Calculated properties

At the r2SCAN+rVV10 level, a single Co adatom on two layers of pseudomorphic Al on Ru(0001) (remark: the adatom is metastable, as it's lower once it enters or rearranges the surface; the added element's arrangement is assumed) shows a nearest Al neighbor distance at the minimum-energy binding site of 2.34 Å, an adsorption height at the most stable site, measured from the clean surface's topmost atom of 1.64 Å and a size of the adatom's Hirshfeld spin moment at its lowest-energy binding site of 1.78 Bohr magnetons.
According to r2SCAN+rVV10, S on Se's site beside a vacancy of Se across the layer in free-standing monolayer 2H-WSe2 (remark: a lower bound, as the guest's own compounds aren't counted; not checked against measurements) has a zero-charge defect formation energy, tungsten-rich growth conditions, α phase of sulfur as reference of 0.74 eV and a zero-charge defect formation energy, selenium-rich growth conditions, α phase of sulfur as reference of 2.36 eV.
According to HSE06-D3(BJ)//r2SCAN+rVV10, the reaction HfH3* + F* + H2(g) → HfH4* + HF(g) at a top Hf atom (originally bonded to 6 F; already out on the surface, 6.3 Å from its lattice site) on fluorinated (-111) facet of m-HfO2 carrying 18.3 F per square nanometre (rebuilt surface, 1.31 nm² simulation cell) (remark: not checked against measurements; includes a rearrangement of the surface; the last uptake includes an O atom's return to its site; the surface has many rebuilt forms, and lower ones may exist; the surface is metastable, as it has a lower form) has an energy of reaction for ligand uptake of 1.69 eV.
At the r2SCAN+rVV10 level, oxygen-deficient, aluminum-doped ZrO2 in the polar Pca21 structure (compensating vacancies on 1.56% of O sites, dopants on 6.25% of cation sites and filling adjacent cation layers one by one along the c axis) (Zr30Al2O63 supercell, cell shape and volume relaxed to zero stress) shows a crystal density of 5.856 g cm⁻³ and an effective phonon frequency of the polar modes of 299 cm⁻¹.
At the DFT (r2SCAN) level, Pca2₁ HfO2 with Al on 3.12% and V on 3.12% of the cation sites (stress-free, one SQS (Hf30AlVO64), homogeneous switching, polar layers become spacers and spacers become polar) (remark: not checked against measurements) shows a switching barrier Eb of 28.8 meV per formula unit, an end-point energy difference of the switching path (final minus initial) at fixed dopant arrangement of -3.6 meV per formula unit and a spontaneous polarization Ps (half the switched charge along c) of 44.4 μC cm⁻².
At the PBEsol on r2SCAN geometries level, solute Re atoms in Ni2Al3 in P-3m1 (rich limits from the elemental reference phases or the onset of spontaneous vacancy formation, neglecting secondary compound phases) (remark: the same calculation in r2SCAN missed its lab check) shows an equilibrium Ea for Ni-vacancy-assisted diffusion from the ground-state site, Ni-rich of 5.11 eV and an Al-rich equilibrium activation enthalpy of diffusion via V_Ni, with its most stable site as the zero of energy of 2.66 eV.
At the DFT (r2SCAN) level, Si incorporated on the Al sublattice complexed with Zr incorporated on the Al sublattice in α-Al2O3 (most favourable atomic arrangement for each defect charge) (remark: the pair may not be bound; not checked against measurements) shows a ΔV_rel (q = +2, EF = EV) of 8.7 Å^3, a relaxation volume in charge state +2 with the Fermi level at the conduction band minimum of 24.6 Å^3, a dE_f/dε_∥ ((001) biaxial strain, tension positive, charge state +2, EF = E_VBM) of -95 meV/%, a strain sensitivity of the defect formation energy under [100] uniaxial tensile stress, signed minimum over orientations (q = +2, Fermi level at VBM) of -34 meV/% and a max. dE_f/dε over orientations (uniaxial stress ∥ [100], tensile ε > 0, q = +2, EF = E_VBM) of -32 meV/%.
At the r2SCAN+rVV10 level, the band of the antisymmetric C-H stretch of CH3 bonded to Si (6 modes per cell) at the reacting site after the step O-H* + SiMe3(NMe2) → O-SiMe3* + HNMe2 on α-quartz SiO2(0001) (9.7 geminal silanols nm⁻²) (1.4 nm² supercell) (remark: such values missed their lab check in r2SCAN+rVV10; the product may have lower forms) shows an intensity-weighted centroid of the harmonic frequencies of 3096 cm⁻¹, a fundamental frequency in the Morse oscillator model of 2969 cm⁻¹ and an ω_harm (D in place of H) of 2289 cm⁻¹.
At the rev-vdW-DF2 level, Rh substituting for one Ti atom at a depth of 5.1 Å in Si/Ti-terminated TiSi(210) (setting with a > c > b) (remark: this method missed its lab check on pure metals) shows a substitution energy E_sub (Rh on the Ti site, elemental solid reference states) of 1.22 eV.
According to r2SCAN with HSE06 band edges, a Co interstitial defect in Zn2SnO4 in P4_122 (optimal growth conditions for doping, Co at 0 eV on a chemical-potential scale where the pure element is 0) (remark: a lower state may be missing; not checked against measurements) has a ΔEf(q = +1) with the Fermi energy at the VBM of -0.04 eV.
At the hybrid DFT (HSE06) level, Al replacing Ga, plus added F, near the interface of an amorphous HfO2 layer on amorphous InGaZnO4 (1.0 Å into the a-InGaZnO4 from interface 1) (remark: one site in one model; the passivant doesn't stay bonded at the defect) shows a M_tot (spin) for charge state +1 of 0.00 Bohr magnetons.
According to DFT (r2SCAN), an O atom (bonded to 2 Ga and 1 Zn; 3.60 Å from the defect) at an O vacancy holding two H (charge 0; as two H on metals; the missing O was bonded to 3 Ga; nearest metals Ga at 1.7 Å, Ga at 1.9 Å, Ga at 2.1 Å, Zn at 2.9 Å and Ga at 3.0 Å) in amorphous gallium-zinc oxide (5:1 Ga:Zn) (remark: such values missed their lab check; a learned potential made the glass) has an electric quadrupole coupling constant C_Q of the O-17 nucleus of 5.58 MHz and a ηQ of 0.46.
According to G0W0@ωB97X-D3(BJ)//ωB97X-D3(BJ), gaseous W(PF3)4 (name: tetrakis(trifluorophosphine)tungsten) (remark: not checked against measurements) has an ionization energy of occupied level 13, counted from the highest, degenerate levels grouped of 18.2 eV, an ionization energy of occupied level 14, counted from the highest, degenerate levels grouped of 18.9 eV, an ionization energy of occupied level 15, counted from the highest, degenerate levels grouped of 19.3 eV, an ionization energy of occupied level 16, counted from the highest, degenerate levels grouped of 19.6 eV, an ionization energy of occupied level 17, counted from the highest, degenerate levels grouped of 22.1 eV and an ionization energy of occupied level 18, counted from the highest, degenerate levels grouped of 22.7 eV.
At the rev-vdW-DF2 level, Ir(acac)(CO)2* → Ir(acac)(CO)* + CO* on Ir(111) with 5.0 C2H5 nm⁻² preadsorbed (1.61 nm² cell, acac: acetylacetonate) shows an Ir-C bond length in the transition state (breaking bond) of 2.72 Å, an absolute value of the transition-state imaginary frequency, frozen slab of 161 cm⁻¹, a transition-state net Bader charge of the adsorbate of -0.35 e and a ΔZPE‡ (forward) of -0.02 eV.
According to rev-vdW-DF2, pseudomorphic Pd on clean cubic TaN(100) (remark: the same calculation in r2SCAN+rVV10 missed its lab check on wetting; includes a change of the substrate itself; a soft, vacancy-free slab, unlike the real crystal) has a ΔEf (ML 3) per atom vs. unstrained bulk metal of 0.15 eV.
According to PBEsol ΔSCF on r2SCAN+rVV10 geometries, a C atom (bonded to H and 2 C, and to 2 W of the surface) of intact adsorbed tricarbonyl(1,3-cyclohexadiene)ruthenium on bare W(110) (coverage 0.88 per nm²) (remark: its lab check passed, but had no case like this; partly dissociated, with a bond stretched by over 18%) has an EB(C 1s) (EF = 0, calibrated to one experimental line) of 284.59 eV.
At the rev-vdW-DF2//r2SCAN+rVV10 level, the reaction La* + 3 Cl* + 2 H2O(g) → La vacancy + LaCl(OH)2(g) + 2 HCl(g) at a top La atom (originally bonded to 8 Cl) on LaCl3(10-10) surface (surface unit cell of 1.96 nm²) (remark: r2SCAN+rVV10 missed its lab check on which materials etch) shows an overall reaction energy per atom removed of 5.56 eV.
According to PBEsol on r2SCAN+rVV10 geometries, a free-standing HfO2 slab (parent phase: monoclinic P21/c, orientation: (-111), cation layers: 6) (with 2 H2O taken up on each face, doped with 1 La for Hf and 1 interstitial H per 44 Å² cell, dopants in the outermost cation layer) (remark: not checked against measurements; sensitive to the arrangement of H) has a doping-induced shift of the dopant-side vacuum level relative to the far-side vacuum level of -0.18 eV.
At the rev-vdW-DF2 level, the surface step SiH4* + I* → SiH3* + HI* on the Si-terminated Mo3Si(110) surface carrying 5.9 preadsorbed I per nm² (1.35 nm² surface supercell) (remark: this method missed its lab check on clean surfaces' barriers) shows an Ea relative to separately adsorbed reactants of 1.05 eV.
At the optB88-vdW//rev-vdW-DF2 level, ZrCpCl3* + Al(CH3)2* → ZrCpCl2* + Al(CH3)2Cl* on Al-terminated D0_23-ZrAl3(110) (remark: this method puts whole depositions too far uphill) shows an energy change of the surface reaction, each species adsorbed on its own of -0.52 eV.
At the optB88-vdW//rev-vdW-DF2 level, the reaction CH3CH2OH* → CH2CH2OH* + H* on Mo(110) precovered with 1.7 PhEt per nm² (1.75 nm² cell, PhEt: ethylbenzene) (remark: the same calculation in rev-vdW-DF2 missed its lab check on clean surfaces' barriers; the search may have missed a lower arrangement of the layer; the clean surface's cell may differ in width) shows a change in transition-state energy from the clean surface, with both energies relative to the gas of 0.22 eV.
According to DFT (r2SCAN), a Si vacancy with 2 N in place of 2 C beside it near the interface of nitrided SiO2 on the polar faces of 4H-SiC (3.2 Å into the 4H-SiC from interface 1, the Si face, (0001), of 4H-SiC against nitrided SiO2) (remark: one site in one model; the defect moves or rebonds away from this site; its rebonding leaves an atom further out short of a bond; not checked against measurements) has a passivation reaction energy (negative if exothermic) exchanging atoms with N2 molecules and graphite (Fermi level at mid-gap of 4H-SiC) of -6.00 eV.
At the DFT (r2SCAN) level, an O atom (bonded to 2 In and 2 Zn; 3.03 Å from the defect) at interstitial H (charge -1; as H on metal; nearest metals In at 1.9 Å, Zn at 2.0 Å, In at 2.2 Å, In at 3.0 Å and In at 3.4 Å) in amorphous indium-zinc oxide (1:1 In:Zn) (remark: not checked against measurements; a learned potential made the glass; usually not the lowest form at this charge; includes a lasting rearrangement of the glass; without the cell's charged background, about 0.2 eV higher per unit of positive charge; with the core hole its sign may differ) shows a ΔEB(O 1s, initial state) with respect to the pristine-film O average of -0.17 eV and an initial-state O 1s core-level binding energy shift relative to the same atom in the defect-free structure of -0.04 eV.
At the ωB97X-D3(BJ) level, the protonolysis reaction GeClF3(g) + HF(g) → GeF4(g) + HCl(g) shows a ΔrS(298 K, 1 bar) of -9.6 J/(mol K) and a change in zero-point energy on reaction of -3.9 kJ mol⁻¹.
According to r2SCAN-D4/SMD//B3LYP-D4, the aqueous oxidation of the Si-H bond of Si-H on the dimer of a nine-atom cage cut from Si(100) and capped with H (a cluster model of silicon) by peracetic acid (concerted oxidation with 3 additional explicit waters, etchant concentration 1 mol L⁻¹) (remark: this method missed its lab check) has a free-energy barrier relative to infinitely separated reactants, Si-O forms, H-O forms, Si-H breaks, O-O breaks, H transfer, 25 °C of 86.0 kJ mol⁻¹.
At the HSE06 ΔSCF level, a Ga atom (bonded to 2 N at 1.97 to 2.00 Å, 1 O at 2.19 Å and 1 Al at 2.52 Å; 2.1 Å from the defect's centre; 0.6 Å into the GaN from the interface at the Ga face (0001) of GaN) at an N vacancy (charge +1; 1.5 Å into the GaN from the interface at the Ga face (0001) of GaN) in a stack of Al2O3 film on the GaN(0001) substrate (remark: atoms' shifts narrowly missed their lab check; one small model of the interface; the glass has partly ordered; includes a wider rearrangement of the stack; atoms move off their sites) shows a Ga 2p XPS peak shift towards higher binding energy from the mean peak position inside defect-free GaN of 0.40 eV.
At the DFT (r2SCAN) level, an In atom (bonded to 6 O; 3.77 Å from the defect) at an O vacancy with one H 4.0 Å away (charge -1; as H on metal; the missing O was bonded to 1 In, 1 Ga and 1 Zn; the metals nearest to the vacant site are Ga at 1.4 Å, In at 1.7 Å, Zn at 2.2 Å, Zn at 3.3 Å and In at 3.5 Å) in InGaZnO4 (amorphous) (remark: such values missed their lab check, which had only other elements; a learned potential made the glass; metals trap two of the electrons, and in HSE06 such forms are almost never as stable as charge +1) shows a C_Q(¹¹⁵In) of -260 MHz and a ηQ of 0.79.
At the LC-ωPBE-D3(BJ)/SMD//B3LYP-D4 level, Hf–O bond cleavage of the Hf(OH)3–OAl(OH)2(H2O) cluster (a doped/mixed HfO2 model) by HF2⁻ in water (with 3 extra explicit water molecules and 1 M etchant, route where the new group first attaches to the metal) (remark: this method missed its lab check; the metal has fewer neighbors than in many solids, so may react far more easily than its film; the metal may hold too few waters; ωB97M-V's barriers on metals are below measured ones; forms with a further bridge, which can be much lower, were left out) shows an overall free-energy barrier ΔG‡ (25 °C, largest climb from the reactants or any earlier minimum) of 43.6 kJ mol⁻¹ and a log10 of the reaction rate per bond in 1/s from the Eyring equation at 25 °C with 1 M etchant of 5.2.
At the binary-encounter-Bethe (BEB) theory on G0W0 levels//ωB97X-D3(BJ) level, gaseous ZnEt(OiPr) (name: ethyl(isopropoxo)zinc) (remark: not checked against measurements) shows a total electron impact ionisation cross-section at 10 eV of 0.0875 Å², a total electron impact ionisation cross-section at 12 eV of 0.653 Å², a total electron impact ionisation cross-section at 15 eV of 2.39 Å², a total electron impact ionisation cross-section at 20 eV of 6.44 Å², a total electron impact ionisation cross-section at 30 eV of 12.5 Å² and a total electron impact ionisation cross-section at 50 eV of 17.8 Å².
At the r2SCAN+rVV10 level, Sr5Ti4O13:La,Al (RP structure, 1 La_Sr and 1 Al_Ti per 2 f.u.) (most stable ordering found, fully relaxed to zero stress, space group C2, a ≤ b in the undistorted Ruddlesden-Popper cell) (remark: not checked against measurements; functionals disagree on whether it's polar; the cell is polar, so this may be a frozen ferroelectric's response; includes local shifts around the defects) shows a point-charge polarization with formal ionic charges of 1.2 μC cm⁻².
At the r2SCAN+rVV10 level, a gain peak (mostly the symmetric C-H stretch of CH3 bonded to N; the higher in wavenumber of 2 such) in the infrared difference spectrum (after less before, reacting groups only, field normal to the surface, 20 cm-1 line width) of the step Hf(NMe2)4 → Hf(NMe2)3* + NMe2* on bare (10-10) surface of GaN (1.0 nm² supercell) (remark: the product may have lower forms) shows a wave number (harmonic) of 2958 cm⁻¹.
According to r2SCAN with a full core hole, an O atom (of a hydroxyl; neighbours Zn at 2.01 Å (which has 4 O), Zn at 2.05 Å (4 O), Zn at 2.16 Å (4 O); H at 1.002 Å; 1.0 Å from the defect) at interstitial H (charge +1; as a hydroxyl; nearest metals Zn at 2.3 Å, Zn at 2.3 Å, Zn at 2.4 Å, Zn at 2.6 Å and Zn at 2.9 Å) in amorphous gallium-zinc oxide (1:5 Ga:Zn) (1 eV smearing, energy calibration from the experimental ZnO peak position) (remark: not checked against measurements; a learned potential made the glass) has a σ_peak (O K-edge absorption, 1st of 3 peaks) of 1.08 Mb, an O K-edge XAS intensity at the top of peak 2 of 3 (as a cross section) of 1.47 Mb and a σ_peak (O K-edge XAS, peak 3 of 3) of 0.36 Mb.